formula	case	functional	remark	mean ICOHP of the intact back bonds to N, O before the modification (surface Si bonded to 1 Cl of the added atoms) [eV]	mean ICOHP of the intact back bonds to N, O after the modification (surface Si bonded to 1 Cl of the added atoms) [eV]
amorphous Si2N2O with 1.7 NH2/nm², 3.4 OH/nm² and 3.4 NH/nm², after uptake of 6.8 HCl/nm²	lateral cell area of 1.18 nm²	r2SCAN+rVV10	a rebuilt layer, which a real surface needn't reach; from a provisional projection; one patch of a glass that a learned potential made; the starting surface has a lower form	-8.31	-8.21